crystal, system, method, remark, vibrational frequency in the harmonic approximation [cm^-1], anharmonic wavenumber ν̃_anh (Morse approximation) [cm^-1], "harmonic freq. (deuterated, H → D) [cm^-1]"
α-cristobalite SiO2(101) with 4.9 single silanols per nm², "band of the O-H stretch of OH bonded to Zr (the highest in wavenumber of 3 such; one mode per cell) at the reacting site before the step Zr-O-H* + HfCl4 → Zr-O-HfCl3* + HCl (earlier: ZrCl4 binds at O-H and loses Cl as HCl, then H2O replaces the grafted group's Cl with OH, releasing HCl (three times)), 1.6 nm² cell", r2SCAN+rVV10, such values missed their lab check in r2SCAN+rVV10, 3917, 3732, 2856